First-principles data

In the lab, Mn3Ga (cubic D0_3, Fm-3m) shows a saturation moment per atom of 0.133 μB (film, 300 K, on V-buffered MgO, possible atomic disorder). Within DFT (r2SCAN), Mn$_{3}$Ga (Fm$\bar{3}$m, #225) is found to have a magnetic moment per atom of 0.9 Bohr magnetons per atom.
Mn$_{3}$Fe$_{2}$Si$_{3}$ (P6$_{3}$/mcm, #193) was studied in PBEsol+DMFT at 600 K with a fixed double counting, paramagnetic, where its DMFT gap in the paramagnetic phase equals 0.0 eV, its maximum DMFT instantaneous local moment √⟨m_z²⟩ equals 2.90 μB and its maximum single-axis long-lived local moment of the paramagnetic phase from DMFT equals 2.40 μB.